Simulation summary

Q: What does r2SCAN+rVV10 + SOC give for F-for-Se substitution in suspended single-layer SnSe with puckered (phosphorene-like) structure (remark: an unsure charge correction; such values missed their lab check)?
A: The (-1/-2) CTL above the VBM is 1.52 eV, the (-1/-2) CTL below the CBM is -0.22 eV and the (-1/-2) charge transition level relative to the vacuum level is -3.12 eV.

Q: What does PBEsol give for anatase TiO2 with 1 In for Ti and 1 Sb for Ti in 16 formula units (lowest arrangement found, stress-free, space group P1, the ideal anatase cell's axes a ≤ b) (remark: the same calculation in PBEsol on the r2SCAN+rVV10 structure missed its lab check)?
A: The optical dielectric constant ε_opt (E ∥ a) is 6.37, the ε_∞ (E ∥ b) is 6.27 and the high-frequency dielectric constant along c is 5.90.

Task: estimate the r2SCAN+rVV10 result for lone scandium atom on a free-standing one-layer 1T-TiS2 membrane with two S vacancies, one in each face and as near each other as possible (remark: this method missed its lab check; the empty opening is metastable).
Answer: transition-state energy for penetration relative to the free atom -4.42 eV, energy relative to bulk Sc at the transition state for passing through -0.23 eV and energy difference between the penetration transition state and an adatom on the pristine sheet, positive if the transition state is higher 1.75 eV

Task: estimate the r2SCAN on HSE06 geometries result for Li on Al's site next to Y on Al's site in wurtzite AlN in P63mc (charge -1, spin 1/2, about Cs symmetry).
Answer: total aluminum spin population 0.01 electrons, total lithium spin population 0.01 electrons, total nitrogen spin population 0.96 electrons and total yttrium spin population 0.02 electrons

Q: What does r2SCAN+rVV10//rev-vdW-DF2 give for HCO adsorbed on Mo(110) precovered with 12.5 CO per nm² (1.12 nm² cell) (remark: the same calculation in rev-vdW-DF2 missed its lab check on clean surfaces)?
A: The ΔE_f (vs. CH4(g), H2O(g), H2(g)) is 1.33 eV and the adsorption energy penalty vs. the clean surface (positive = weaker binding) is 1.08 eV.

Q: What does r2SCAN on HSE06 geometries give for the F–F complex (F_{O}–F_{O}) in hafnium dioxide in #29 (charge -1, spin 1/2, on the O site with 3 Hf at a mean 2.10 Å and the O site with 4 Hf at a mean 2.18 Å, about C1 symmetry, nucleus: O with 3 Hf at 2.02 to 2.18 Å, 2.18 Å from the atom with the most spin) (remark: this charge is never the stable one; the electron may be partly the host's own; in a test radical the isotropic part was over 25% off the all-electron value)?
A: The isotropic hyperfine parameter a for ¹⁷O is -15.7 MHz and the ¹⁷O dipolar hyperfine coupling T (A∥ = a_iso + 2T) is -3.50 MHz.

Q: What does LC-ωPBE-D3(BJ)/SMD//B3LYP-D4 give for TiF3-NH2 + HO2⁻ in water, Ti-N cleavage with the O-O bond of HO2⁻ preserved (cluster model of the oxidized surface of a nitride of Ti) (3 further explicit waters, etchant at 1 mol/L, an alternative to the lowest path found, a path on which the metal first binds the new group) (remark: this method missed its lab check; the metal has fewer neighbors than in many solids, so may react far more easily than its film; the metal may hold too few waters; ωB97M-V's barriers on metals are below measured ones)?
A: The activation free energy at 25 °C (largest rise from the reactants or any earlier minimum) is 44.6 kJ/mol.

Q: What does r2SCAN+rVV10 give for a Si atom (bonded to 3 C and Cl) of intact adsorbed SiMe3Cl on clean β-Ga2O3(010) surface (coverage 0.73 per nm²) (remark: the surface is metastable, as it has a lower form; at best metastable, as a reacted form is lower)?
A: The d_min(Si–C) is 1.84 Å, the Si-C bond length (max) is 1.86 Å, the Si–Cl bond length is 2.16 Å and the height above the topmost non-hydrogen atom of the adsorbate-free surface is 3.1 Å.